Computed values

Al₆C₃N₂ (space group R3̄m), H substitutional on N, 1 out of 8; PBE0-1/3; calculated largest Eg near the Fermi energy 2.406 eV; calculated energy gap between occupied and unoccupied states 2.406 eV
ordered In₀.₁₂₅Ga₀.₈₇₅P (space group Amm2), Se substitutional on P (site 3 of 4), 1 out of 16; TASK; calculated largest Eg near the Fermi energy 1.946 eV; calculated energy gap between occupied and unoccupied states 0.000 eV
cobalt distannide (space group I4/mcm), Ti substitutional on Co, 1 out of 8; AM05; electronic density of states near the Fermi level (within about 0.4 eV) 0.627 states/eV per atom
monoclinic europium(II) iodide (010) surface, film thickness 8.1 Å; DFT-r2SCAN; calculated energy gap 1.09 eV